crystal  space group  method  nearest neighbours (Zn–Zn) [Å]  nearest neighbours (Mg–Zn) [Å]  nearest neighbours (Ca–Zn) [Å]
intermetallic Ca$_{2}$MgZn$_{5}$  Cmcm, no. 63  r²SCAN  2.52  2.70  3.05